Within r2SCAN+rVV10, WRuCu2 (I4/mmm) is found to have a volume of 13.0 Å³ per atom.
Within HSE06 hybrid DFT, In2TeS4 (I4/m) is found to have a theoretical band gap of 2.44 eV.
cubic AlN (#216) was studied in GW (G0W0 from HSE06), where its theoretical band gap equals 5.35 eV. Experimentally, it has a band gap of 5.34 eV (zinc blende, indirect).
Within HISS, VW (#221) is found to have a density of states within about 0.4 eV of the Fermi level of 0.729 states/eV per atom.
Within r2SCAN meta-GGA, Pb$_{3}$Si$_{2}$ (#166) (in the Sn$_{3}$Si$_{2}$ lattice) is found to have a theoretical band gap of 0.00 eV.
Ag$_{3}$NbS$_{2}$TeSe (#8) (+1% isotropic strain within the (001) plane) was studied in GGA-PBEsol, where its energy relative to the unstrained cell equals 1.139 meV/atom and its mean in-plane stress, positive in tension equals 0.648 GPa.
LiScAlBiO$_{6}$ (#146) (uniaxial ε_[1-100] = +3%, ε$_{⊥}$ = 0) was studied in DD-r2SCANH, where its theoretical smallest direct gap equals 3.373 eV.
Within PET-OMAD-S (machine-learned potential), MgCd$_{2}$Sn (#123) is found to have a bulk modulus of 55 GPa.
Within GGA-PBEsol, Mg$_{2}$SeTe (#122) is found to have a lowest optical phonon at the zone centre (negative if imaginary) of 58.55 cm⁻¹, a mean electronic relative permittivity of 5.273, a long-wavelength refractive index (mean over directions) of 2.296 and a birefringence (extraordinary less ordinary index) of 0.004.
Within DFT-LDA, CsCl-type CsBr (Pm-3m) is found to have a Poisson's ratio (Hill average) of 0.258, a longitudinal speed of sound in a polycrystal of 2.743 km/s, a transverse speed of sound in a polycrystal of 1.567 km/s and an elastic Debye temperature of 158.0 K. In the lab, CsBr (Pm-3m) shows a Poisson's ratio of 0.26 (cubic, 293 K, polycrystalline average calculated from single-crystal elastic data), a longitudinal speed of sound of 2.478 km/s (CsCl type, single crystal, 298 K, Hill average of single-crystal constants, ultrasonic pulse), a transverse speed of sound of 1.393 km/s (CsCl structure, polycrystal, derived from elastic constants and density, VRH average) and a Debye temperature of 125 K.
Within HISS, HfTa$_{5}$N$_{6}$ (#187) is found to have a density of states within about 0.4 eV of the Fermi level of 0.127 states/eV per atom.
Within GGA-PBEsol, Ti2Ni2InSb (I-42d) is found to have a theoretical band gap of 0.46 eV.
Ag$_{2}$B$_{2}$SeTe$_{3}$ (#5) (+1.5% isotropic strain within the (001) plane) was studied in r2SCAN meta-GGA, where its lowest optical phonon at the zone centre (negative if imaginary) equals 27.79 cm⁻¹, its mean electronic relative permittivity equals 9.769 and its long-wavelength refractive index (mean over directions) equals 3.126.
CsCl-type InLa was studied in GGA-PBEsol, where its elastic constant C44 equals 41.00 GPa and its Poisson's ratio (Hill average) equals 0.321.
CsI (#194) was studied in HSE06+BSE, where its binding energy of the lowest direct exciton equals 1.064 eV, its energy of the lowest bright exciton equals 3.527 eV and its refractive index at 589 nm with excitons equals 1.791. As measured, CsI (Pm-3m) has a refractive index of 1.84 (emission peak 420 nm).
Within TM, Ta3Co3Rh2 (Amm2) is found to have a formation energy of -0.26 eV per atom.